Computed values

ScSbSe₃ [P2₁/m] (+0.8% (001) biaxial strain) was studied in r²SCAN+D3(BJ), where its mean electron mass equals 0.72 electron masses.

CsRbAgBi [P2₁/m] was studied in PBEsol, where its energy of formation equals -0.31 eV per atom.

Fe₃PdPtNi₇ [Pmmm] was studied in PBEsol, where its volume equals 11.5 Å³ per atom.

Within PBEsol, NaLiV₂S₄ [P-3m1] is found to have an elastic constant C13 of 39.21 GPa, an elastic constant C33 of 152.7 GPa, an elastic constant C44 of 50.62 GPa, a Poisson's ratio (Hill average) of 0.221, a longitudinal speed of sound in a polycrystal of 6.748 km/s and a transverse speed of sound in a polycrystal of 4.040 km/s.

Within LDA, Pb₂SbTe₂Se [Pm] is found to have a density of states within about 0.4 eV of the Fermi level of 0.302 states/eV per atom.

Within PET-OMat-S (machine-learned potential), Sc6Ru3Au2 [Immm] is found to have a bulk modulus of 108 GPa.

Ni₂CuIn₅ [Imm2] was studied in PBEsol (remark: without LO-TO splitting), where its top optical phonon equals 239 cm⁻¹.

Within PBEsol, Cs₂MgMnAg₂S₄ [C222] is found to have an onset of strong absorption (10 per μm) of 2.759 eV, a reflectance at 589 nm of 21.78 %, a refractive index at 589 nm of 2.744, an extinction coefficient at 589 nm of 0.116, a refractive index at 193 nm of 1.695 and an extinction coefficient at 193 nm of 1.450.